At the GGA-PBE level, a (11$\bar{2}$0) slab of Ga$_2$AsSb (space group P3m1, #156) (4.2 Å film) shows a surface energy of 0.33 J/m2.
According to GGA-PBEsol, a (100) slab of BaNiS$_2$ (space group P4/nmm, #129) (8.8 Å film) has a work function of 4.03 eV.
At the GGA-PBEsol level, the (010) surface of Pd7Se2 (space group P21/c) (8.0 Å film) shows a density of states within about 0.2 eV of the Fermi level of 0.677 states/eV per atom.
According to DFT-LDA, a (010) slab of PtPdSi$_2$ (space group Pmc2$_1$, #26) (5.9 Å film) has a mean distance to the nearest neighbour of 2.348 Å, a distance between the film's outermost nuclei of 4.609 Å and a shortest distance between two atoms of 2.317 Å.
According to GGA-PBEsol, a (11$\bar{2}$0) slab of Ge$_4$Si$_3$C (space group P3m1, #156) (5.6 Å film) has a surface energy of 0.62 J/m2.
At the GGA-PBE level, Cd$_5$SSe$_2$Te$_2$ (space group R3m, #160) (remark: without LO-TO splitting) shows a highest zone-center phonon frequency of 257 cm-1.
At the PBE0@PBE level, the (010) surface of BaSeS (space group Cc) (4.9 Å film) shows an ionization energy of 6.32 eV.
At the GGA-PBE level, the (101) surface of ThCr2Si2-type SrCo2P2 (space group I4/mmm) (7.1 Å film) shows a work function of 4.22 eV.
According to DFT-LDA, an atomically thin sheet of Cu$_2$WP$_2$Cl$_2$ (space group Fmm2, #42) (2 layers) (remark: doubtful: the gap is so narrow that the bands may be crossed or inverted) has a calculated smallest direct gap of 0.028 eV.
According to GGA-PBE, a (010) slab of W$_3$Mo (space group P2$_1$/m, #11) (8.9 Å film) (remark: doubtful: it includes the strain energy of another functional's geometry) has a surface energy of 3.15 J/m2.
According to GGA-PBEsol, the (11-20) surface of AgInSTe (space group R3m) (4.0 Å film) has a calculated smallest direct gap of 2.614 eV.
At the r²SCAN level, a (100) slab of ZrTiGe$_2$Si$_2$ (space group C2, #5) (8.7 Å film) shows a density of states within about 0.2 eV of the Fermi level of 0.411 states/eV per atom.
At the GGA-PBE level, the (0001) surface of β-Si3N4 (space group P63/m) (7.3 Å film) shows an electron affinity of 3.73 eV. In experiments on Si3N4 (amorphous), the electron affinity is 2.1 eV.
According to GGA-PBEsol, the neutral vacancy ($\mathrm{V_{Si}}$) in Si-I (32-atom cell) has a mean outward shift of the defect site's first shell of neighbours of -0.169 Å and a largest shift of a host atom of 0.169 Å.
At the GGA-PBEsol level, a Ge-for-Al substitution ($\mathrm{Ge_{Al}}$) (next to 6 Al, 2 Cu and 4 W) in W$_2$CuAl$_5$ (space group P4/mmm, #123) (1 in 20) shows a substitution energy of 0.53 eV.
According to GGA-PBEsol, a (010) slab of GeSi$_2$N$_4$ (space group P2$_1$/m, #11) (5.9 Å film) has a surface energy of 2.53 J/m2.
According to GGA-PBEsol, a neutral Ga vacancy ($\mathrm{V_{Ga}}$) (site 1 of 2) in ScGa$_2$Al$_3$N$_6$ (space group Cm, #8) (36-atom cell) has a mean outward shift of the defect site's first shell of neighbours of 0.181 Å and a largest shift of a host atom of 0.272 Å.
At the GGA-PBEsol level, VMn2Al (space group Fm-3m) (remark: doubtful) shows a density of states within about 0.4 eV of the Fermi level of 0.700 states/eV per atom, a spin polarisation near the Fermi level of -73.61 % and a largest spin moment on one atom of 1.304 μB. In the lab, it shows an ordered moment of 1.5 μB (L21, for Mn, 298 K, neutron powder diffraction).
At the HSE06@PBE level, a (001) slab of LiAlO$_2$ (space group P4$_1$2$_1$2, #92) (7.8 Å film) shows an electron affinity of 2.17 eV.
According to GGA-PBEsol, ZrInN$_2$ (space group P4/mmm, #123) has a density of states within about 0.4 eV of the Fermi level of 0.286 states/eV per atom.
At the GGA-PBEsol level, a sheet of TiSTe (remark: doubtful) shows an ionization energy of 5.10 eV.
At the revPBE+D3(BJ) level, a sheet of beta-GaS (space group P63/mmc) (1 layer) shows an ionization energy of 6.13 eV. In experiments on GaS (P63/mmc), the ionisation energy is 6.5 eV.
At the optB88-vdW level, Cs$_2$TiBrI$_4$Cl (space group Cm, #8) shows a hole mass (harmonic mean over directions) of 0.655 m_e and an energy of mixing from Cs2TiBrI5 and Cs2TiBrCl5 in the I4mm structure of 11.06 meV/atom.
According to GGA-PBE, a neutral C vacancy ($\mathrm{V_{C}}$) in Zr$_4$C$_3$N (space group Pm$\bar{3}$m, #221) (32-atom cell) has a mean outward shift of the defect site's first shell of neighbours of 0.087 Å and a largest shift of a host atom of 0.091 Å.
At the r²SCAN level, the (110) surface of zinc-blende ZnS (space group F-43m) (5.7 Å film) shows a surface energy of 0.59 J/m2.
At the r²SCAN+D3(BJ) level, an I-for-S substitution ($\mathrm{I_{S}}$) in Bi$_3$Te$_2$S (space group P$\bar{3}$m1, #164) (1 in 6) shows a substitution energy of 0.18 eV.
At the RPBE level, a (111) slab of Cu3Au-type HfRh$_3$ (4.5 Å film) shows a density of states within about 0.2 eV of the Fermi level of 1.204 states/eV per atom.
At the PBE+D3(BJ) level, a (11$\bar{2}$0) slab of MgSiN$_2$ (space group R3m, #160) (6.2 Å film) (remark: doubtful: it includes the strain energy of another functional's geometry) shows a surface energy of 1.39 J/m2.
At the GGA-PBEsol level, a (100) slab of FeCoB$_2$ (space group Pmn2$_1$, #31) (7.5 Å film) shows a work function of 5.14 eV.
According to GGA-PBE, neutral N at an interstitial site ($\mathrm{N_{i}}$) in α-FeSi$_2$ (24-atom cell) has a largest shift of a host atom of 0.307 Å.
At the PBE+D3(BJ) level, an atomically thin sheet of beta-InSe (2 layers) shows a cleavage energy of 0.30 J/m2.
According to GGA-PBEsol, a (010) slab of Ni$_2$InSb (space group Pmn2$_1$, #31) (12.2 Å film) has a work function of 4.15 eV.